Computed values

The (110) surface of NbP (niobium phosphide) (I41md) (3.5 Å film) was studied in r2SCAN meta-GGA, where its nearest-neighbor distance averaged over all atoms equals 2.457 Å, its geometric slab thickness excluding atomic radii equals 2.769 Å and its shortest interatomic contact equals 2.436 Å.
Within PBE+D3, PbSb2O6-type calcium metaantimonate is found to have a ΔHf of -1.8 eV/atom.
A neutral vacant Si site (site 3 of 4) in IrPt2PdSi4 (Pm) (under +2% of biaxial strain in the (001) plane (on the ordered crystal's own axes), 32-atom cell) was studied in DFT (PBE), where its mean outward displacement of first-shell atoms from the defect site equals 0.004 Å and its maximum host-atom displacement equals 0.155 Å.
Mn4Co3IrSi4 (Pm) was studied in r2SCAN+rVV10, where its calculated band gap equals 0.0 eV.
A 2D sheet of Sn2S3Se (Cm) (2 layers) was studied in r2SCAN+D3(BJ), where its directionally averaged hole effective mass (harmonic mean) equals 0.480 m₀.
CoAuSi2 (Pmc21) was studied in DFT (PBE) (remark: without LO-TO splitting), where its top zone-centre optical mode equals 380 1/cm.
The (110) surface of thortveitite-type cadmium pyrovanadate (5.4 Å film) was studied in DFT (PBE), where its calculated direct band gap equals 2.675 eV.
Hf substituting for Zr in ZrTiSi2 (Pmn21) (12.5% Hf) was studied in DFT (PBE), where its density of states N(E) averaged over approximately EF ± 0.4 eV equals 0.382 states/eV per atom.
The (100) surface of HfZrO4 (Pmmn) (7.1 Å film) was studied in DFT-LDA, where its E_vac − E_CBM equals 2.6 eV.
A neutral I vacancy in LaOI (P4/nmm) (24-atom cell) was studied in PBE+D3(BJ), where its net spin magnetic moment per cell equals 0.998 μ_B and its maximum local spin moment equals 0.053 μ_B.
MoReS4 (Pmmn) was studied in PET-OMat-S (machine-learned potential) (remark: doubtful: it includes the strain energy of another functional's geometry), where its ΔHf equals -0.6 eV/atom.
The (11-20) surface of CdZn2O3 (P3m1) (5.1 Å film) was studied in DFT (PBE), where its surface energy equals 0.7 J m-2.
Na2LiSbO4 (P-6m2) (under -1% of biaxial strain in the (0001) plane (on the ordered crystal's own axes)) was studied in DFT (PBEsol), where its a-axis lattice constant equals 3.566 Å and its unit cell dimension c equals 9.315 Å.
Within DFT-LDA, the (001) surface of TiSe (titanium monoselenide) (Pnma) (6.2 Å film) is found to have a work function φ of 4.2 eV.
Within SCAN, the (11-20) surface of Cd5STe4 (R3m) (9.2 Å film) is found to have an E_vac − E_VBM of 5.7 eV.
Within DFT-LDA, the (10-10) surface of YAgPb (P-62m) (6.5 Å film) (remark: doubtful: it includes the strain energy of another functional's geometry) is found to have a surface energy of 1.4 J m-2.
Within CHGNet 0.3.0 (machine-learned potential), the (100) surface of NiCu (C2/m) (13.6 Å film) is found to have a surface energy of 1.6 J m-2.
The (100) surface of Y2ScInN4 (I-4m2) (9.6 Å film) was studied in MACE-MPA-0 (machine-learned potential), where its surface energy equals 0.9 J m-2.
Within DFT (PBEsol), substitutional F on the O site in tetragonal hafnia (under -3% of biaxial strain in the (001) plane, 12.5% F) is found to have a calculated maximum bandgap in the neighbourhood of the Fermi energy of 3.470 eV and a calculated E_LUMO − E_HOMO of 0.000 eV. In the lab, HfO2 (phase not stated) shows a band gap of 6.0 eV (gate oxide).
Within DFT (PBEsol), the (010) surface of Na6ZnSn2 (C2/m) (8.1 Å film) is found to have a work function φ of 3.2 eV.
The (110) surface of LiPd2Cu (Fm-3m) (6.4 Å film) was studied in DFT-LDA, where its work function φ equals 4.9 eV.
B substituting for C in CsCNS (Pnma) (1 in 8) was studied in r2SCAN meta-GGA, where its net spin magnetic moment per cell equals 1 μ_B and its maximum local spin moment equals 0.288 μ_B.
Within HSE06@PBE, the (111) surface of vacancy-ordered double perovskite cesium hexachloroplumbate(IV) (Fm-3m) (12.5 Å film) is found to have an E_vac − E_VBM of 8.0 eV.
Within optB88-vdW, a 2D sheet of HfZrSe2S2 is found to have an E_vac − E_VBM of 6.0 eV.
Within r2SCAN meta-GGA, C15 HfNi2 is found to have a density of states N(E) averaged over approximately EF ± 0.4 eV of 0.676 states/eV per atom.
Rh2SiGe (Pmc21) was studied in PET-OMAD-S (machine-learned potential), where its V/N equals 14 Å³/atom.
Within GFN1-xTB (tight binding), NbW6 (Fmmm) is found to have a V/N of 17 Å³/atom.
The (100) surface of Na2MgCl4 (Pbam) (6.9 Å film) was studied in PBEsol+D3 (remark: doubtful: it includes the strain energy of another functional's geometry), where its surface energy equals 0.6 J m-2.
MoO3 (Pm-3m) was studied in DFT (PBEsol), where its density of states N(E) averaged over approximately EF ± 0.4 eV equals 0.196 states/eV per atom, its G_VRH equals 117.9 GPa, its VRH-averaged elastic modulus E equals 301.1 GPa, its C11 equals 579.1 GPa, its C12 equals 48.97 GPa and its C44 equals 63.69 GPa.
Within MACE-MPA-0 (machine-learned potential), Pb4Zr2HfTiO12 (Amm2) is found to have an ω_max(Γ) of the simulation cell of 781.2 1/cm and an energy relative to the composition-weighted average of Pb2ZrTiO6 and Pb2ZrHfO6 in their Pmm2 forms of 6.854 meV atom⁻¹.
Ba2SrCaTi4O12 (I4/mmm) was studied in DFT (PBEsol) (remark: doubtful: it includes the strain energy of another functional's geometry), where its energy relative to the composition-weighted average of BaSrTi2O6 and BaCaTi2O6 in their P4/mmm forms equals 0.883 meV atom⁻¹.
Within DFT (PBEsol), the (0001) surface of C40 tantalum disilicide (P6222) (10.9 Å film) is found to have a density of states N(E) averaged over approximately EF ± 0.2 eV of 0.708 states/eV per atom.